Calculated properties

crystal & system & method & remark & thermochemical threshold E$_{th}$(0 K) [eV] \\
\hline
gas-phase dissociative ionization e⁻ + HfEtCl → HfEt⁺ (rearranged) + Cl + 2 e⁻ & - & r2SCAN-D4//ωB97X-D3(BJ) & not checked against measurements; the spin-orbit correction may lower a closed shell slightly too much & 11.52 \\
the gas-phase dissociative ionization e⁻ + LuOCl → LuO + Cl⁺ + 2 e⁻ & - & PBE0-D3(BJ)//ωB97X-D3(BJ) & not checked against measurements & 17.33 \\
the gas-phase dissociative electron attachment e⁻ + TaO2(OH) → TaO2 + OH⁻ & - & CCSD(T)//ωB97X-D3(BJ) & not checked against measurements & 3.14 \\
dissociative electron ionisation of isolated Zr(OH)$_{3}$ (products: Zr(OH)$_{2}$, OH⁺, 2 e⁻) & - & PBE0-D3(BJ)//ωB97X-D3(BJ) & not checked against measurements; a ground state's spin is unsure & 18.51 \\
the gas-phase dissociative ionization e⁻ + WOS2 → WOS + S⁺ + 2 e⁻ & - & CCSD(T)//ωB97X-D3(BJ) & not checked against measurements; some of this molecule's thresholds have a large triples correction; a ground state's spin is unsure & 14.93 \\
gas-phase dissociative electron attachment e⁻ + W(CO)4(SMe2) → W(CO)3(SMe2)⁻ + CO & - & PBE0-D3(BJ)//ωB97X-D3(BJ) & not checked against measurements & 0.76 \\
the gas-phase dissociative ionization e⁻ + TiHF → TiH + F⁺ + 2 e⁻ & - & CCSD(T)//ωB97X-D3(BJ) & not checked against measurements & 23.81 \\
gas-phase dissociative electron attachment e⁻ + Nb(OMe)3 → Nb(OMe)2⁻ + OCH3 & - & B2GP-PLYP-D3(BJ)//ωB97X-D3(BJ) & not checked against measurements; spin-contaminated & 3.81 \\
gas-phase reaction e + MoCl$_{4}$I → MoCl$_{4}$ + I⁺ + 2e & - & r2SCAN-D4//ωB97X-D3(BJ) & not checked against measurements; includes a large, rough spin-orbit shift & 11.22 \\
gas-phase dissociative electron attachment e⁻ + AlH2(OtBu) → AlH(OtBu)⁻ + H & - & CCSD(T)//ωB97X-D3(BJ) & not checked against measurements & 2.39 \\
dissociative electron attachment to gas-phase Mo(N$_{2}$) giving Mo⁻ + N$_{2}$ & - & B2GP-PLYP-D3(BJ)//ωB97X-D3(BJ) & not checked against measurements & -0.55 \\
gas-phase dissociative ionization e⁻ + Sn(OEt) → Sn⁺ + OEt + 2 e⁻ & - & ωB97M-V//ωB97X-D3(BJ) & not checked against measurements; a structure keeps a stray imaginary mode & 10.11 \\
gas-phase dissociative ionization e⁻ + AuCl(CNMe) → Au(CNMe)⁺ + Cl + 2 e⁻ & CNMe: methyl isocyanide & ωB97M-V//ωB97X-D3(BJ) & not checked against measurements & 10.98 \\
gas-phase dissociative electron attachment e⁻ + Rh(EtCp)(C2H4)2 → Rh(EtCp)(C2H4)⁻ + C2H4 & - & r2SCAN-D4//ωB97X-D3(BJ) & not checked against measurements & 0.79 \\
gas-phase ion-pair formation e⁻ + SiH(OEt)2 → SiH(OEt)⁻ + OEt⁺ (rearranged) + e⁻ & - & ωB97M-V//ωB97X-D3(BJ) & not checked against measurements & 9.12 \\
gas-phase dissociative ionization e⁻ + BMeEt → BEt + CH3⁺ + 2 e⁻ & - & PBE0-D3(BJ)//ωB97X-D3(BJ) & not checked against measurements & 13.50 \\
gas-phase dissociative electron attachment e⁻ + Ta(SiMe3)Cl4 → TaCl4 + SiMe3⁻ & - & ωB97M-V//ωB97X-D3(BJ) & not checked against measurements & 1.17 \\
gas-phase dissociative electron attachment e⁻ + GeCp2 → GeCp + Cp⁻ & - & ωB97M-V//ωB97X-D3(BJ) & not checked against measurements & 0.98 \\
gas-phase electron-impact dissociative ionization CH$_{3}$CHF$_{2}$ + e⁻ → CHF$_{2}$CH$_{2}$⁺ (rearranged) + H + 2e⁻ & parent molecule: 1,1-difluoroethane & ωB97M-V//ωB97X-D3(BJ) & - & 11.89 \\
gas-phase ion-pair formation e⁻ + SH(NMe2) → SH⁻ + NMe2⁺ + e⁻ & - & B2GP-PLYP-D3(BJ)//ωB97X-D3(BJ) & not checked against measurements; a ground state's spin is unsure; the ion is taken intact, though it has a lower isomer & 9.08 \\
gas-phase dissociative electron attachment e⁻ + P(iPr)Cl2 → PCl2⁻ + iPr & - & PBE0-D3(BJ)//ωB97X-D3(BJ) & not checked against measurements & 1.19 \\
gas-phase dissociative electron attachment e⁻ + HfF(NMe2)3 → HfF(NMe2)2 + NMe2⁻ & - & B2GP-PLYP-D3(BJ)//ωB97X-D3(BJ) & not checked against measurements & 3.71 \\
gas-phase dissociative electron attachment e⁻ + SnH2(NMe2)2 → SnH2(NMe2) + NMe2⁻ & - & ωB97M-V//ωB97X-D3(BJ) & not checked against measurements & 1.99 \\
gas-phase dissociative electron attachment e⁻ + EtOH → CH2OH⁻ + CH3 & parent molecule: ethanol & B2GP-PLYP-D3(BJ)//ωB97X-D3(BJ) & not checked against measurements & 3.89 \\